TiAg3 (P63/mmc), -1% biaxial strain in the (0001) plane by DFT (PBEsol) => net moment 0.21 μB per atom
TaFeCoSi (F-43m) by TM => net moment 0.50 μB per atom
Ga2AlBAs4 (I-42m) by PBEsol+D3 => volume 20.2 Å³ per atom
Sr2BiSbO6 (R-3) by BEEF-vdW (remark: doubtful: the cell and its end members may not have kept one structure) => energy of mixing from SrBiO3 and SrSbO3 in the R-3 structure -120.2 meV/atom
TiCo4Cu3 (I4/mmm) by SOGGA => volume 11.1 Å³ per atom
HfFe5 (F-43m), at 5 GPa by hybrid DFT (HSE06) => net moment 2.04 μB per atom
PdIn (Pm-3m), +1.6% uniaxial strain along [110] by WC => calculated band gap 0.00 eV [measured: unstrained PdIn (B2, Pm-3m): band gap = 0 eV (a metal, no gap)]
chalcopyrite CdSnP2 (I-42d), +4.5% shear strain between [001] and [100] by DFT (r2SCAN) (remark: without LO-TO splitting) => top optical phonon 346 cm⁻¹
CaY3Pt4Zn2 (C2), on the lattice of CaY3Pt4Cd2 by DFT (PBEsol) (remark: without LO-TO splitting) => top optical phonon 223 cm⁻¹
InBiO2 (P63/mmc) by DFT (r2SCAN) => density of states within about 0.2 eV of the Fermi level 0.129 states/eV per atom
ZnS (P3m1), +5.4% shear strain between [0001] and [1-100] by GW (G0W0@r2SCAN) => calculated smallest direct gap 3.536 eV [measured: unstrained ZnS (sphalerite, F-43m): band gap = 3.6 eV]
Cd2HgSSe2 (P3m1) by Stillinger-Weber (force field) => bulk modulus 56 GPa
Mg2AlNbO6 (Fm-3m) by DFT (PBEsol) => mean electron mass 0.31 electron masses
KNaTeCl6 (P312) by DFT (PBEsol) => bulk modulus 11 GPa
Sn3Te2Se (R32) by DFT (PBEsol) => lowest optical phonon at the zone centre (negative if imaginary) -69.87 cm⁻¹
Ba2LuO3F (P4/nmm) by r2SCAN+D3(BJ)-ATM => mean electron mass 0.67 electron masses